scalar-relativistic r2SCAN predicts that the isolated neutral V–Cs diatomic system (lowest electronic state found, the interaction energy over the bare nuclei's repulsion) (remark: not checked against measurements; r2SCAN's free V atom has a configuration that isn't the lowest in CCSD(T)) has a screening function (1.6 Å apart) of 0.00144, a screening function (1.8 Å apart) of 0.000722, a screening function (2 Å apart) of 0.000332, a screening function (2.2 Å apart) of 0.000113, a screening function (2.4 Å apart) of 5.8e-06 and a screening function (2.6 Å apart) of -4.37e-05.